First-principles data

Pd16B3 (space group C2/c) by r2SCAN, for the best-conducting or the mean polarisation (remark: above a zero of ε1 at 5.39 eV that is too damped to count) => E<sub>pl</sub> of the lowest plasmon mode (best-conducting or average polarization) 23.05 eV
Y<sub>10</sub>Sn<sub>3</sub>Te<sub>3</sub> (space group No. 189) by r2SCAN+rVV10, for the best-conducting or the mean polarisation (remark: above a zero of ε1 at 0.90 eV that is too damped to count) => E<sub>pl</sub> of the lowest plasmon mode (best-conducting or average polarization) 14.41 eV